Calculated properties

gas-phase dissociative ionization e⁻ + Ni(CO)2(py) → Ni(CO)2⁺ + pyridine + 2 e⁻, py: pyridine
functional: PBE0-D3(BJ)//ωB97X-D3(BJ)
remark: not checked against measurements; the double hybrid and the other functionals disagree
thermochemical threshold E_th(0 K): 8.58 eV

gas-phase dissociative electron attachment e⁻ + GaMe2(CH2tBu) → GaMe2⁻ + CH2tBu
functional: B2GP-PLYP-D3(BJ)//ωB97X-D3(BJ)
remark: not checked against measurements
thermochemical threshold E_th(0 K): 2.17 eV

electron-attachment-induced cleavage of vapor-phase ZnCl(NH2) into neutral Zn(NH2) and the atomic chlorine anion
functional: ωB97M-V//ωB97X-D3(BJ)
remark: not checked against measurements
thermochemical threshold E_th(0 K): 1.04 eV

electron-attachment-induced cleavage of vapor-phase TiOBr into neutral TiO and the atomic bromine anion
functional: CCSD(T)//ωB97X-D3(BJ)
remark: not checked against measurements; some of this molecule's thresholds have a large triples correction
thermochemical threshold E_th(0 K): 0.75 eV

the gas-phase dissociative electron attachment e⁻ + GeH2(GeH3) → GeH(GeH3) + H⁻
functional: r2SCAN-D4//ωB97X-D3(BJ)
remark: not checked against measurements
thermochemical threshold E_th(0 K): 1.97 eV

gas-phase ion-pair formation e⁻ + Ta(NMe2)2 → Ta(NMe2)⁺ + NMe2⁻ + e⁻
functional: r2SCAN-D4//ωB97X-D3(BJ)
remark: not checked against measurements; a ground state's spin is unsure
thermochemical threshold E_th(0 K): 9.66 eV

La(NH2)2⁺ + NH2 + 2e⁻ channel in electron ionization of gas-phase La(NH2)3
functional: ωB97M-V//ωB97X-D3(BJ)
remark: not checked against measurements
thermochemical threshold E_th(0 K): 8.88 eV

gas-phase dissociative ionization e⁻ + GaMe(NMe2)2 → Ga(NMe2)2 + CH3⁺ + 2 e⁻
functional: B2GP-PLYP-D3(BJ)//ωB97X-D3(BJ)
remark: not checked against measurements
thermochemical threshold E_th(0 K): 13.01 eV

ionizing collision of an electron with a free AsCl2 molecule producing AsCl + Cl⁺ + 2e
functional: CCSD(T)//ωB97X-D3(BJ)
remark: not checked against measurements
thermochemical threshold E_th(0 K): 15.97 eV

the gas-phase dissociative ionization e⁻ + Rh(CO)(CNMe) → Rh(CO) + CNMe⁺ + 2 e⁻, CNMe: methyl isocyanide
functional: ωB97M-V//ωB97X-D3(BJ)
remark: not checked against measurements
thermochemical threshold E_th(0 K): 13.09 eV

ionizing collision of an electron with a free IrHF molecule producing IrF + H⁺ + 2e
functional: CCSD(T)//ωB97X-D3(BJ)
remark: not checked against measurements; includes a large, rough spin-orbit shift; a ground state's spin is unsure
thermochemical threshold E_th(0 K): 16.54 eV

ionizing collision of an electron with a free SeF5 molecule producing SeF4 + F⁺ + 2e
functional: PBE0-D3(BJ)//ωB97X-D3(BJ)
remark: not checked against measurements
thermochemical threshold E_th(0 K): 18.73 eV

gas-phase dissociative ionization e⁻ + MoMeF2 → MoMeF⁺ + F + 2 e⁻
functional: CCSD(T)//ωB97X-D3(BJ)
remark: not checked against measurements
thermochemical threshold E_th(0 K): 13.55 eV

electron-attachment-induced cleavage of vapor-phase RuH(CO)4 into neutral Ru(CO)4 and the atomic hydrogen anion
functional: PBE0-D3(BJ)//ωB97X-D3(BJ)
remark: not checked against measurements
thermochemical threshold E_th(0 K): 1.71 eV

gas-phase dissociative ionization e⁻ + C6H5I → Ph⁺ + I + 2 e⁻, parent molecule: iodobenzene
functional: ωB97M-V//ωB97X-D3(BJ)
thermochemical threshold E_th(0 K): 10.90 eV

the gas-phase dissociative ionization e⁻ + YO(OH) → YO⁺ + OH + 2 e⁻
functional: CCSD(T)//ωB97X-D3(BJ)
remark: not checked against measurements
thermochemical threshold E_th(0 K): 10.67 eV

reaction Mo(CO)5(PF3)(g) + e⁻ → Mo(CO)5(g) + PF3⁺(g) + 2e⁻
functional: r2SCAN-D4//ωB97X-D3(BJ)
remark: not checked against measurements
thermochemical threshold E_th(0 K): 12.61 eV

the gas-phase ion-pair formation e⁻ + IrFCl2 → IrCl2⁺ + F⁻ + e⁻
functional: B2GP-PLYP-D3(BJ)//ωB97X-D3(BJ)
remark: not checked against measurements
thermochemical threshold E_th(0 K): 9.71 eV

gas-phase ion-pair formation e⁻ + Hacac → CH3C(OH)CHCO⁺ + CH3⁻ + e⁻, parent molecule: acetylacetone (enol)
functional: PBE0-D3(BJ)//ωB97X-D3(BJ)
remark: not checked against measurements
thermochemical threshold E_th(0 K): 10.11 eV

gas-phase EI fragmentation Co(OAc) + e⁻ → [OAc]⁺ (rearrangement ion) + Co + 2e⁻
functional: B2GP-PLYP-D3(BJ)//ωB97X-D3(BJ)
remark: not checked against measurements; spin-contaminated; an electronic state is unsure
thermochemical threshold E_th(0 K): 10.92 eV

the gas-phase dissociative electron attachment e⁻ + ZnEt(OSiH3) → ZnEt + SiH3O⁻
functional: B2GP-PLYP-D3(BJ)//ωB97X-D3(BJ)
remark: not checked against measurements
thermochemical threshold E_th(0 K): 1.48 eV

electron-induced heterolytic cleavage GeCl2Br2 → GeClBr2⁺ + Cl⁻ in the gas phase
functional: r2SCAN-D4//ωB97X-D3(BJ)
remark: not checked against measurements
thermochemical threshold E_th(0 K): 8.34 eV

gas-phase dissociative ionization e⁻ + SbH2(NMe2) → SbH2⁺ + NMe2 + 2 e⁻
functional: ωB97M-V//ωB97X-D3(BJ)
remark: not checked against measurements
thermochemical threshold E_th(0 K): 10.64 eV

gas-phase dissociative ionization e⁻ + ZnH(iPr) → ZnH⁺ + iPr + 2 e⁻
functional: CCSD(T)//ωB97X-D3(BJ)
remark: not checked against measurements
thermochemical threshold E_th(0 K): 10.67 eV

gas-phase dissociative ionization e⁻ + hmds → (CH3)2SiNSi(CH3)3⁺ + CH3 + 2 e⁻, parent molecule: bis(trimethylsilyl)aminyl radical
functional: PBE0-D3(BJ)//ωB97X-D3(BJ)
remark: not checked against measurements
thermochemical threshold E_th(0 K): 9.26 eV

SnF(OH)⁺ + F + 2e⁻ channel in electron ionization of gaseous SnF2(OH)
functional: ωB97M-V//ωB97X-D3(BJ)
remark: not checked against measurements
thermochemical threshold E_th(0 K): 12.91 eV

gas-phase dissociative electron attachment e⁻ + GeEt3 → GeEt2⁻ + C2H5
functional: ωB97M-V//ωB97X-D3(BJ)
remark: not checked against measurements
thermochemical threshold E_th(0 K): 1.31 eV

gas-phase dissociative electron attachment e⁻ + SiCpMe2 → SiCpMe + CH3⁻
functional: PBE0-D3(BJ)//ωB97X-D3(BJ)
remark: not checked against measurements
thermochemical threshold E_th(0 K): 2.26 eV

gas-phase DEA pathway of ZnH(NiPr2) with ZnH⁻ as the ionic fragment and NiPr2 as the neutral fragment
functional: ωB97M-V//ωB97X-D3(BJ)
remark: not checked against measurements
thermochemical threshold E_th(0 K): 2.27 eV

dissociative electron attachment to gas-phase NH2 yielding NH⁻ + H
functional: ωB97M-V//ωB97X-D3(BJ)
remark: not checked against measurements
thermochemical threshold E_th(0 K): 3.65 eV

reaction SiCl2(NH3)(g) + e⁻ → SiCl2(g) + NH3⁺(g) + 2e⁻
functional: ωB97M-V//ωB97X-D3(BJ)
remark: not checked against measurements
thermochemical threshold E_th(0 K): 10.97 eV

electron-induced fragmentation of gas-phase CrCl into Cl⁺, a neutral chromium atom and 2 outgoing electrons
functional: ωB97M-V//ωB97X-D3(BJ)
remark: not checked against measurements
thermochemical threshold E_th(0 K): 16.91 eV